At the SevenNet-0 (machine-learned potential) level, Li2MgO8P2Pb in No. 147 shows an incompressibility of 84 GPa.
According to DFT (LDA), AsCaO6V in No. 8 ((001)-plane biaxial strain: -1%) has a calculated lowest direct bandgap of 2.125 eV.